First-principles data

HfZrO4 in P-1, #2, aluminum-on-zirconium substitution, in the growth that favours it most | r2SCAN with HSE06 band edges | formation energy with Fermi level in mid gap 1.18 eV